Calculated properties

Sc2TeS2 (Immm)
functional: r2SCAN+rVV10
specific heat capacity at 300 K: 0.409 J/g·K